Computed values

DFT (r2SCAN) run on a Si dangling bond (backed by two Si and one O) near the interface of Al2O3 on Si(001), 0.6 Å into the Si from interface 1, the upper (001) face of Si against Al2O3, total charge +1, reaction: Si-H → bare Si + H in a nearby bond (remark: one path at one site in one model; the same calculation in HSE06 missed its lab check) finished: ΔE_TS vs. neutral passivated site and a hole at the Si valence band maximum = 2.33 eV, energy of the final state relative to the neutral passivated site alone and a hole at the valence-band edge of Si = 1.60 eV